Computed values

1. CdHgS2 [P3m1], +1% uniaxial strain along [0001]: GGA-PBEsol E_strain 0.461 meV per atom, applied uniaxial stress (σ > 0 for tension) 0.665 GPa
2. WMoO6 [P4mm], +2.4% biaxial strain in the (001) plane: GGA-PBE (remark: doubtful) E_strain 19.77 meV per atom
3. Ba2CuTlO5 [P4/mmm], +3% biaxial strain in the (001) plane, other dimensions held: MACE-MPA-0 (machine-learned potential) E_strain 16.26 meV per atom, half-trace of the in-plane stress tensor (compression negative) 4.970 GPa
4. Cd2Hg2ZnTe5 [R3m], +1.5% biaxial strain in the (0001) plane: Stillinger-Weber (force field) E_strain 3.660 meV per atom, half-trace of the in-plane stress tensor (compression negative) 1.178 GPa